1. polar o-phase (Pca21) HfO2 (111) film with 2 layers of metal ions and vacuum on both sides, polar axis ∥ c, double-sided H2O adsorption at 4 per 45 Å² per face: r2SCAN+rVV10 (remark: not checked against measurements; some molecules are loosely bound and turn easily; sensitive to the arrangement of H) vacuum level at the polarization's positive face minus that at its negative face -0.39 eV, change in ionisation energy from the bare film (from the bulk band edge, mean of both faces) -1.48 eV
2. single adatom of Al at a step of type A (square microfacet) on Pt(111): transition-state theory on r2SCAN+rVV10 with PBEsol's prefactor (remark: this method missed its lab check on barriers; the slab's magnetism may be an artefact) rate per path of descending the step by a hop (25 °C) 32000 s⁻¹, rate per path of descending the step by a hop (100 °C) 1.4e+06 s⁻¹, rate per path of descending the step by a hop (250 °C) 1.1e+08 s⁻¹, rate per path of descending the step by a hop (400 °C) 1.2e+09 s⁻¹
3. YAG (YAG) [Ia-3d, No. 230], point defect As_Y, chemical potentials referenced to the elemental phases: DFT-HSE06 (remark: a hybrid suits this metal reservoir poorly; not checked against measurements) formation energy with Fermi level in mid gap 8.55 eV, most stable charge with Fermi level in mid gap 0.00 e, formation energy with Fermi level at valence band top (charge +2) 5.34 eV, formation energy with Fermi level at valence band top (charge 0) 8.55 eV
4. MFM capacitor at V = 0 (film: Pca21 HfO2 (001), both electrodes: Hf (0001)), 8 cation planes thick, hcp Hf strained to fit the film, abrupt single-domain model, polarization counted from cubic fluorite, planes counted from the interface that the polarization points away from: r2SCAN+rVV10 (remark: not checked against measurements; the electrode is strained by up to 5.6%) mean cation Bader charge in cation plane 7 2.65 e, mean cation Bader charge in cation plane 8 2.03 e
5. diamond cubic silicon, point defect Te_Si, spin-1/2 center with charge +1 and near-T_d symmetry: DD-PBE0 on HSE06 geometries (remark: probably depends on the cell's size; sensitive to the k-mesh) net spin on all the Si atoms 0.98 electrons, net spin on all the Te atoms 0.02 electrons
6. amorphous In-Ga-Zn-O (In:Ga:Zn = 10:1:1), O atom (bonded to 4 In; 3.19 Å from the defect) at interstitial H (charge -1; as a hydroxyl; nearest metals In at 2.4 Å, In at 2.5 Å, In at 2.6 Å, In at 2.7 Å and In at 2.9 Å): DFT-r2SCAN (remark: such values missed their lab check; a learned potential made the glass; the structure isn't a minimum in HSE06; it may ionize in a larger cell; metals trap two of the electrons, and in HSE06 such forms are almost never as stable as charge +1; includes a lasting rearrangement of the glass) quadrupole coupling C_Q of ¹⁷O 3.42 MHz, field-gradient asymmetry η 0.39
7. amorphous In-Ga-Zn-O (In:Ga:Zn = 1:1:2), In atom (bonded to 4 O and 1 H; to 5 O without the defect; 1.90 Å from the defect) at an O vacancy holding two H (charge +2; as one H on metal and a hydroxyl; the missing O was bonded to 2 In and 2 Zn; nearest metals Zn at 1.8 Å, In at 2.1 Å, In at 2.4 Å, Zn at 3.0 Å and Ga at 3.4 Å): HSE06 on r2SCAN geometries (remark: such values missed their lab check, which had only other elements; a learned potential made the glass) quadrupole coupling C_Q of ¹¹⁵In 173 MHz
8. amorphous TiO2 with 4.1 OH per nm², reaction O-H* + HfCl4 → O-HfCl3* + HCl at a full inhibitor layer of butylphosphonic acid (bound by BuPO3H2 + OH* → PC4H10O3* + H2O; 3.4 per nm²), 1.46 nm² cell: r2SCAN+rVV10 (remark: not checked against measurements; a surface atom is drawn up, over an unknown barrier; one patch of a glass that a learned potential made; other bonds change too) reaction energy (from the separated reactants to the separated products) 0.98 eV
9. boron carbide (B4C) [Cm, No. 8], point defect Mo_i, chemical potentials referenced to the elemental phases: rev-vdW-DF2 with HSE06 band edges (remark: a lower state may be missing; not checked against measurements) formation energy with Fermi level in mid gap 6.64 eV, most stable charge with Fermi level in mid gap 0.00 e
10. MgO in the rock-salt structure with Be occupying 1 of the 16 Mg sites in the cell, (001) film, -1% biaxial epitaxial strain, Cm phase, a_pc ≤ b_pc: DFT-PBEsol (remark: not checked against measurements; includes local shifts around the defects) mean polar displacement of Mg along a 0.015 Å, mean polar displacement of Mg along b 0.015 Å, mean polar displacement of Mg along c 0.019 Å, ionic polarization from formal charges 10.4 μC/cm²
11. reaction YCl3(CO)(g) + e⁻ → YCl3⁺(g) + CO(g) + 2e⁻: PBE0-D3(BJ)//ωB97X-D3(BJ) (remark: not checked against measurements) thermochemical threshold energy at 0 K 11.02 eV
12. monoclinic ZrO2(010) slab contacted on both sides by TiN(001), with a surplus of 5.5 O atoms nm⁻², Ti atom (bonded to 1 O at 2.05 Å and 5 N at 2.08 to 2.15 Å; bonded to the added O; 4.2 Å into the electrode from the electrode's outer plane) at interstitial O (2.4 Å into the electrode from the electrode's outer plane) in a stack: r2SCAN ΔSCF (remark: atoms' shifts narrowly missed their lab check; one small model of the interface; includes a wider rearrangement of the stack; atoms move off their sites) core-level Ti 2p binding-energy shift (relative to the same atom without the defect) 0.11 eV
13. an O vacancy near the interface of HfO2/SiO2 on Si0.75Ge0.25(001) strained to Si, 2.2 Å into the amorphous SiO2 from interface 1, the upper (001) face of Si0.75Ge0.25 against SiO2, at a site bonded to 2 Si, Fermi level at the VBM of Si0.75Ge0.25, against O2 molecules: HISS (remark: one site in one model; not converged with the cell's size; not checked against measurements) formation energy (charge +2) 7.99 eV, formation energy (charge +1) 6.98 eV
14. amorphous indium-zinc oxide (1:1 In:Zn), Zn atom (with a share of the trapped electrons; neighbours O at 1.97, 2.03 and 2.11 Å; nearest metal In at 2.73 Å; 2.41 Å from the defect) at interstitial H (charge -1; as a hydroxyl; nearest metals Zn at 2.4 Å, Zn at 2.5 Å, In at 2.5 Å, In at 2.6 Å and In at 2.7 Å): LAK ΔSCF on r2SCAN geometries (remark: not checked against measurements; a learned potential made the glass; it may ionize in a larger cell; metals trap two of the electrons, and in HSE06 such forms are almost never as stable as charge +1; includes a lasting rearrangement of the glass; without the cell's charged background, about 0.2 eV higher per unit of positive charge) core-level Zn 2p binding-energy shift (relative to its element's mean in the defect-free film) -0.18 eV
15. sinoite (disilicon dinitride oxide), C_N-C_N, charge +1, spin 1/2, about C1 symmetry, nucleus: O with 2 Si at 1.61 to 1.63 Å, 2.82 Å from the atom with the most spin: DD-PBE0 on HSE06 geometries (remark: this charge is never the stable one) isotropic ¹⁷O hyperfine coupling a -2.01 MHz, axial ¹⁷O hyperfine coupling b (A∥ = a + 2b) -3.83 MHz, quadrupole coupling eQVzz/h of ¹⁷O -5.13 MHz, net spin on the atom (in its Voronoi cell) 0.019 electrons
16. gas-phase dissociation BCl(OEt) → B(OEt) + Cl: CCSD(T)//ωB97X-D3(BJ) (remark: not checked against measurements) bond dissociation energy at 0 K 3.05 eV